Computed values

At the DFT (PBEsol) level, CHf$_{6}$Sn$_{2}$ (#225) shows a ρ$_{calc}$ of 12.68 g/cm³, a signed distance to the hull of all other phases (positive above) of 73 meV atom⁻¹ and an electronic DOS g(E$_{F}$) of 0.17 per eV per atom.
According to DFT (r2SCAN), IrO$_{6}$Sr$_{2}$Ta (#194) has a ρ$_{calc}$ of 8.15 g/cm³, a signed distance to the hull of all other phases (positive above) of 49 meV atom⁻¹ and a cohesive energy per atom of 6.19 eV atom⁻¹.
According to DFT (r2SCAN), B$_{6}$Na (#65) has a ρ$_{calc}$ of 2.62 g/cm³ and a signed distance to the hull of all other phases (positive above) of 58 meV atom⁻¹. As measured, B6Na (phase not stated) has a density of 2.12 g/cm³ (300 K, pycnometric).
According to r2SCAN+rVV10, Ba2PbTeO6 (C2/m) has a ρ$_{calc}$ of 7.30 g/cm³, a signed distance to the hull of all other phases (positive above) of -20 meV atom⁻¹ and a cohesive energy per atom of 4.90 eV atom⁻¹.
At the r2SCAN+rVV10 level, ordered Hf$_{0.5}$Zr$_{0.5}$O$_{2}$ (#2) shows a ρ$_{calc}$ of 8.01 g/cm³, a signed distance to the hull of all other phases (positive above) of 1 meV atom⁻¹ and a cohesive energy per atom of 7.85 eV atom⁻¹.
At the DFT (r2SCAN) level, B$_{2}$BeCo$_{4}$Ge (#140) shows a ρ$_{calc}$ of 7.59 g/cm³, a signed distance to the hull of all other phases (positive above) of 5 meV atom⁻¹, a cohesive energy per atom of 5.10 eV atom⁻¹ and an electronic DOS g(E$_{F}$) of 0.27 per eV per atom.
At the r2SCAN+rVV10 level, Sb$_{2}$Sr$_{4}$Te (#122) shows a ρ$_{calc}$ of 4.87 g/cm³ and a cohesive energy per atom of 3.78 eV atom⁻¹.
At the r2SCAN+rVV10 level, CdHg$_{3}$K$_{4}$Rb$_{4}$Te$_{4}$ (#99) shows a ρ$_{calc}$ of 4.90 g/cm³, a signed distance to the hull of all other phases (positive above) of 69 meV atom⁻¹ and a cohesive energy per atom of 2.14 eV atom⁻¹.
At the DFT (r2SCAN) level, Sc7O3N4 (R3m) shows a ρ$_{calc}$ of 3.91 g/cm³, a signed distance to the hull of all other phases (positive above) of 274 meV atom⁻¹, a cohesive energy per atom of 6.41 eV atom⁻¹ and an electronic DOS g(E$_{F}$) of 0.39 per eV per atom.
At the DFT (r2SCAN) level, Br$_{3}$Mg$_{2}$S$_{2}$ (#2) shows a ρ$_{calc}$ of 2.87 g/cm³, a signed distance to the hull of all other phases (positive above) of 70 meV atom⁻¹ and a cohesive energy per atom of 3.18 eV atom⁻¹.
At the r2SCAN+rVV10 level, Cs$_{3}$S$_{4}$Se (#2) shows a ρ$_{calc}$ of 3.40 g/cm³, a signed distance to the hull of all other phases (positive above) of 94 meV atom⁻¹ and a cohesive energy per atom of 3.04 eV atom⁻¹.
According to r2SCAN+rVV10, CsF$_{4}$Pr (#62) has a ρ$_{calc}$ of 5.59 g/cm³ and a signed distance to the hull of all other phases (positive above) of -19 meV atom⁻¹.
At the DFT (r2SCAN) level, B$_{2}$LiO$_{6}$Ta (#148) shows a ρ$_{calc}$ of 5.15 g/cm³, a signed distance to the hull of all other phases (positive above) of 61 meV atom⁻¹ and a cohesive energy per atom of 6.62 eV atom⁻¹.
According to r2SCAN+rVV10, S$_{24}$Sc$_{4}$Zr$_{9}$ (#12) has a ρ$_{calc}$ of 3.46 g/cm³, a signed distance to the hull of all other phases (positive above) of 27 meV atom⁻¹ and a cohesive energy per atom of 5.79 eV atom⁻¹.
According to r2SCAN+rVV10, Ac2TeSe (P63/mmc) has a ρ$_{calc}$ of 7.98 g/cm³, a signed distance to the hull of all other phases (positive above) of 14 meV atom⁻¹, a cohesive energy per atom of 5.18 eV atom⁻¹ and an electronic DOS g(E$_{F}$) of 0.26 per eV per atom.
At the DFT (r2SCAN) level, AcPdTl (#194) shows a ρ$_{calc}$ of 10.86 g/cm³, a cohesive energy per atom of 3.88 eV atom⁻¹ and an electronic DOS g(E$_{F}$) of 0.722 per eV per atom.
At the r2SCAN+rVV10 level, P$_{2}$S$_{6}$Sr$_{2}$ (#14) shows a ρ$_{calc}$ of 3.02 g/cm³, a signed distance to the hull of all other phases (positive above) of -75 meV atom⁻¹ and a cohesive energy per atom of 4.29 eV atom⁻¹.
According to DFT (r2SCAN), CuHgPS$_{4}$ (#33) has a ρ$_{calc}$ of 4.84 g/cm³, a signed distance to the hull of all other phases (positive above) of -1 meV atom⁻¹ and a cohesive energy per atom of 3.09 eV atom⁻¹.
According to r2SCAN+rVV10, Ca$_{3}$GeS$_{2}$Se$_{2}$ (#8) has a ρ$_{calc}$ of 3.55 g/cm³, a signed distance to the hull of all other phases (positive above) of 42 meV atom⁻¹ and a cohesive energy per atom of 4.63 eV atom⁻¹.
According to r2SCAN+rVV10, Ag$_{5}$BiCs$_{12}$CuSe$_{4}$Ta$_{5}$Te$_{20}$ (#22) has a ρ$_{calc}$ of 5.46 g/cm³, a signed distance to the hull of all other phases (positive above) of 59 meV atom⁻¹ and a cohesive energy per atom of 3.57 eV atom⁻¹.
According to r2SCAN+rVV10, Ta4Nb3Te14 (C2/m) has a ρ$_{calc}$ of 8.25 g/cm³, a signed distance to the hull of all other phases (positive above) of -3 meV atom⁻¹, a cohesive energy per atom of 4.71 eV atom⁻¹ and an electronic DOS g(E$_{F}$) of 0.37 per eV per atom.
At the DFT (r2SCAN) level, K$_{2}$O$_{6}$Ti$_{3}$ (#11) shows a ρ$_{calc}$ of 3.64 g/cm³, a signed distance to the hull of all other phases (positive above) of 58 meV atom⁻¹ and a cohesive energy per atom of 5.82 eV atom⁻¹.
According to r2SCAN+rVV10, Ti2Nb4Hg4Al2C3 (R-3m) has a ρ$_{calc}$ of 9.48 g/cm³, a signed distance to the hull of all other phases (positive above) of 11 meV atom⁻¹, a cohesive energy per atom of 5.21 eV atom⁻¹ and an electronic DOS g(E$_{F}$) of 0.38 per eV per atom.
According to DFT (r2SCAN), Pd5Pb3 (Cmcm) has a ρ$_{calc}$ of 12.52 g/cm³, a cohesive energy per atom of 3.88 eV atom⁻¹ and an electronic DOS g(E$_{F}$) of 0.499 per eV per atom.